Calculated properties

Crystal & Space group & System & Functional & Remark & Result \\
\hline
Zr5Au4Co & P4/mmm & - & DFT-PBEsol & doubtful & density of states within about 0.2 eV of the Fermi level 1.023 states/eV per atom; largest spin moment on one atom 0.678 μB \\
Ga2CoIr & P4/mmm & - & rSCAN & - & density of states within about 0.2 eV of the Fermi level 0.287 states/eV per atom; mean Fermi velocity 6.034 10⁵ m/s; spin polarisation near the Fermi level 23.68 %; largest spin moment on one atom 0.795 μB \\
VNb6 & R-3 & (0001) in-plane biaxial strain of +0.75% & DFT (r2SCAN) & - & density of states within about 0.2 eV of the Fermi level 1.458 states/eV per atom; energy relative to the unstrained cell 1.047 meV/atom; mean in-plane stress, positive in tension 1.065 GPa \\
Ga5CoU & P4/mmm & - & PBEsol+SOC & - & density of states within about 0.2 eV of the Fermi level 0.834 states/eV per atom \\
IrNdAs & I41md & constrained to the NdIrP lattice & hybrid DFT (HSE06) & - & density of states within about 0.2 eV of the Fermi level 0.400 states/eV per atom; spin polarisation near the Fermi level 3.07 %; largest spin moment on one atom 2.875 μB \\
Pd3Ag2 & P4/mmm & -1% biaxial strain in the (001) plane & AM05 & - & density of states within about 0.2 eV of the Fermi level 0.838 states/eV per atom \\
rocksalt InP & Fm-3m & - & DFT-PBEsol & - & density of states within about 0.2 eV of the Fermi level 0.525 states/eV per atom; mean Fermi velocity 7.627 10⁵ m/s \\
Al4IrNiCo2 & Pmm2 & - & DFT-PBEsol & - & density of states within about 0.2 eV of the Fermi level 0.520 states/eV per atom; spin polarisation near the Fermi level 7.65 %; shear modulus (Hill average) 62.10 GPa; Young's modulus (Hill average) 168.6 GPa; largest spin moment on one atom 0.388 μB; Poisson's ratio (Hill average) 0.357 \\
YFeIn & C2/m & at 8 GPa & hybrid DFT (HSE06) & doubtful: it relaxed to a cell whose proportions differ from the given one's by over 8% & density of states within about 0.2 eV of the Fermi level 0.409 states/eV per atom; spin polarisation near the Fermi level 2.27 %; largest spin moment on one atom 2.810 μB \\
Y3PtLi2 & P-3m1 & - & WC & - & density of states within about 0.2 eV of the Fermi level 0.626 states/eV per atom \\
Co2Fe2Mn3 & R3m & (0001) in-plane biaxial strain of +1% & r2SCAN+rVV10 & - & density of states within about 0.2 eV of the Fermi level 1.447 states/eV per atom \\
NiAgIr6 & P4/mmm & - & DFT-PBEsol & - & density of states within about 0.2 eV of the Fermi level 1.529 states/eV per atom; spin polarisation near the Fermi level -13.63 %; shear modulus (Hill average) 133.6 GPa; Young's modulus (Hill average) 351.3 GPa; elastic constant C11 449.5 GPa; elastic constant C12 251.3 GPa \\
layered perovskite MoSr2O4 & I4/mmm & +1.2% [110]/[001] shear strain & DFT-PBEsol & - & density of states within about 0.2 eV of the Fermi level 0.359 states/eV per atom; energy relative to the unstrained cell 0.377 meV/atom; shear stress 0.729 GPa \\
Mg5PdIn & P4/mmm & - & hybrid DFT (HSE06) & - & density of states within about 0.2 eV of the Fermi level 0.284 states/eV per atom \\
SnAl2Cu3 & Amm2 & - & BEEF-vdW & - & density of states within about 0.2 eV of the Fermi level 0.353 states/eV per atom \\
ZrTi2WC4 & C2/m & - & SOGGA11 & - & density of states within about 0.2 eV of the Fermi level 0.314 states/eV per atom \\
PdZn6Co & P4/mmm & at p = 5 GPa & BEEF-vdW & - & density of states within about 0.2 eV of the Fermi level 0.508 states/eV per atom \\
In5CN4 & I4/m & (110) in-plane biaxial strain of +2.25% & DFT (r2SCAN) & - & density of states within about 0.2 eV of the Fermi level 0.473 states/eV per atom; energy relative to the unstrained cell 11.45 meV/atom; mean in-plane stress, positive in tension 6.240 GPa \\
Ta2Si & I4/mmm & - & WC & - & density of states within about 0.2 eV of the Fermi level 0.538 states/eV per atom; mean Fermi velocity 5.168 10⁵ m/s \\
C15 ZrCo2 & Fd-3m & - & WC & - & density of states within about 0.2 eV of the Fermi level 1.256 states/eV per atom \\
Si4GeSn3 & P3m1 & (0001) in-plane biaxial strain of +1.6% & r2SCAN+D3(BJ) & - & density of states within about 0.2 eV of the Fermi level 0.026 states/eV per atom; energy relative to the unstrained cell 6.160 meV/atom; mean in-plane stress, positive in tension 2.357 GPa \\
In3GaAs4 & I4/mmm & at 2 GPa & DFT-PBEsol & - & density of states within about 0.2 eV of the Fermi level 0.526 states/eV per atom \\
IrFe4 & I4/m & - & DFT-PBEsol & - & density of states within about 0.2 eV of the Fermi level 0.961 states/eV per atom; spin polarisation near the Fermi level 3.31 %; largest spin moment on one atom 2.425 μB \\
D022 TaPd3 & I4/mmm & - & DFT-PBEsol & - & density of states within about 0.2 eV of the Fermi level 0.356 states/eV per atom; mean Fermi velocity 5.307 10⁵ m/s \\
Sn4HgSe5 & R-3m & - & rMS-RPBEl & - & density of states within about 0.2 eV of the Fermi level 0.112 states/eV per atom \\
V2GaC & P63/mmc & +0.5% uniaxial strain along [1-100] & DFT-PBEsol & - & density of states within about 0.2 eV of the Fermi level 0.559 states/eV per atom; energy relative to the unstrained cell 0.263 meV/atom; uniaxial stress, positive in tension 1.520 GPa \\
In3Au4Sb3 & P3m1 & (0001) in-plane biaxial strain of -2% & OFR2 & - & density of states within about 0.2 eV of the Fermi level 0.375 states/eV per atom \\
SnTiNbS6 & P3m1 & - & LAK & - & density of states within about 0.2 eV of the Fermi level 0.322 states/eV per atom \\
WVS4 & Cmm2 & - & vdW-DF3-opt1 & - & density of states within about 0.2 eV of the Fermi level 0.497 states/eV per atom \\
Co3NbSi2 & P4/mmm & constrained to the NbCo3Al2 lattice & DFT-PBEsol & - & density of states within about 0.2 eV of the Fermi level 0.653 states/eV per atom; spin polarisation near the Fermi level 8.72 %; largest spin moment on one atom 0.410 μB \\
Al2Rh3Pt3 & Pmmm & constrained to the Pt3Cu3Al2 lattice & r2SCAN+rVV10 & - & density of states within about 0.2 eV of the Fermi level 0.726 states/eV per atom \\
Al2Ga2N3P & R3m & (0001) in-plane biaxial strain of -1% & SG4 & - & density of states within about 0.2 eV of the Fermi level 0.114 states/eV per atom \\